Simulation summary

## fluorinated monoclinic HfO$_2$($\bar{1}$11) surface at a F coverage of 18.3 nm⁻², reaction Hf* + 4 F* + CO(g) → Hf vacancy + HfF4(CO)(g) at a top Hf atom (originally bonded to 6 F; already out on the surface, 6.3 Å from its lattice site), with surface reconstruction, 1.31 nm² surface cell
RPBE//r²SCAN+rVV10 results
remark: not checked against measurements; the surface has many rebuilt forms, and lower ones may exist; the surface is metastable, as it has a lower form
overall reaction energy per atom removed: 0.79 eV

## hexacoordinate site on the (01$\bar{1}$2) face of GaF$_3$, reaction Ga* + 3 F* + 2 CH3OH(g) → Ga vacancy + GaF(OCH3)2(g) + 2 HF(g) at a top Ga atom (originally bonded to 6 F), A = 2.01 nm² per surface cell
rev-vdW-DF2//r²SCAN+rVV10 results
remark: r2SCAN+rVV10 missed its lab check on which materials etch
overall reaction energy per atom removed: 4.04 eV

## fluorinated bixbyite Y2O3(111), with 3.1 F per nm², reaction Y* + 3 F* + 3 SiI4(g) → Y vacancy + YI3(g) + 3 SiFI3(g) at a top Y atom (originally bonded to 3 O and 3 F), 1.94 nm² cell
rev-vdW-DF2//r²SCAN+rVV10 results
remark: r2SCAN+rVV10 missed its lab check on which materials etch
overall reaction energy per atom removed: 6.90 eV

## HfF$_4$(100) surface with one added formula unit of HfF$_4$, reaction Hf* + 4 F* + 2 HNMe2(g) → HfF2(NMe2)2(g) + 2 HF(g) at the added Hf atom (originally bonded to 6 F), A = 1.52 nm² per surface cell
RPBE//r²SCAN+rVV10 results
remark: r2SCAN+rVV10 missed its lab check on which materials etch
overall reaction energy per atom removed: 2.31 eV